Calculated properties

Calculations on an added Au atom in a-WN (optimized from starting points in the largest free-volume pockets, avg. over sites) with PBEsol on r²SCAN geometries (remark: the same calculation in r2SCAN missed its lab check; a learned potential made the glass; some hops end in hardly any well; single hops understate the barrier to diffusion) yield a smallest single-jump activation barrier of 1.82 eV.
With PBEsol on r²SCAN geometries, we obtain for an extra Nb atom in amorphous W50Si20N30 (relaxed from the largest voids, mean over sites) (remark: the same calculation in r2SCAN missed its lab check; a learned potential made the glass; single hops understate the barrier to diffusion) a smallest single-jump activation barrier of 1.95 eV.
With PBEsol on r²SCAN geometries, we obtain for an added Si atom in a-Zr41Si11N48 (optimized from starting points in the largest free-volume pockets, avg. over sites) (remark: the same calculation in r2SCAN missed its lab check; a learned potential made the glass; the glass settled further at some sites; a lower path may be missing; single hops understate the barrier to diffusion) a smallest single-jump activation barrier of 0.78 eV and a solution energy at the saddle point of the lowest-barrier hop, relative to bulk Si of 0.85 eV.
Calculations on an added Y atom in a-Ru80P20 (optimized from starting points in the largest free-volume pockets, avg. over sites) with DFT (r2SCAN) (remark: this method missed its lab check; a learned potential made the glass; some hops end in hardly any well; single hops understate the barrier to diffusion) yield a smallest single-jump activation barrier of 1.99 eV.
Calculations on an extra In atom in amorphous Ni50Zr50 (relaxed from the largest voids, mean over sites) with DFT (r2SCAN) (remark: this method missed its lab check; a learned potential made the glass; single hops understate the barrier to diffusion) yield a smallest single-jump activation barrier of 1.26 eV.
With PBEsol on r²SCAN geometries, we obtain for an added K atom in a-Mo2C (optimized from starting points in the largest free-volume pockets, avg. over sites) (remark: the same calculation in r2SCAN missed its lab check; a learned potential made the glass; single hops understate the barrier to diffusion) a smallest single-jump activation barrier of 4.08 eV and a solution energy at the saddle point of the lowest-barrier hop, relative to bulk K of 8.40 eV.
Calculations on an extra Zr atom in amorphous Pd80Si20 (relaxed from the largest voids, mean over sites) with PBEsol on r²SCAN geometries (remark: the same calculation in r2SCAN missed its lab check; a learned potential made the glass; other atoms move most in some hops; single hops understate the barrier to diffusion) yield a smallest single-jump activation barrier of 0.95 eV.
Calculations on an added V atom in a-Ru70Ta30 (optimized from starting points in the largest free-volume pockets, avg. over sites) with RPBE on r²SCAN geometries (remark: the same calculation in r2SCAN missed its lab check; a learned potential made the glass; some hops end in hardly any well; single hops understate the barrier to diffusion) yield a smallest single-jump activation barrier of 1.49 eV.
Calculations on an added Y atom in a-Ru70Ta30 (optimized from starting points in the largest free-volume pockets, avg. over sites) with PBEsol on r²SCAN geometries (remark: the same calculation in r2SCAN missed its lab check; a learned potential made the glass; single hops understate the barrier to diffusion) yield a smallest single-jump activation barrier of 1.93 eV.
Calculations on an added Be atom in a-Ni50Ta50 (optimized from starting points in the largest free-volume pockets, avg. over sites) with RPBE on r²SCAN geometries (remark: the same calculation in r2SCAN missed its lab check; a learned potential made the glass; single hops understate the barrier to diffusion) yield a smallest single-jump activation barrier of 1.16 eV.
With RPBE on r²SCAN geometries, we obtain for an added Zr atom in a-Ti35Al15N50 (optimized from starting points in the largest free-volume pockets, avg. over sites) (remark: the same calculation in r2SCAN missed its lab check; a learned potential made the glass; the glass settled further at some sites; single hops understate the barrier to diffusion) a smallest single-jump activation barrier of 1.90 eV.